| Compound | Symmetry | Theory | Remark | Result |
|---|---|---|---|---|
| GaAl2Sb3 | Cc | HSE06 hybrid DFT | doubtful: it includes the strain energy of another functional's geometry | energy relative to the Cm order -0.139 meV/atom |
| Pt3Ni3Ge2Si | Pm | DFT (PBEsol) | - | shortest distance from Ge to its first shell of neighbours 2.296 Å; longest distance from Ge to its first shell of neighbours 2.789 Å |
| tetragonal MoWAl | #107 | DFT (PBEsol) | - | elastic Debye temperature 399.6 K |
| cubic BiPb₂ScO₆ | #225 | DFT (PBE) | doubtful | hole mass (harmonic mean over directions) 1.712 m_e |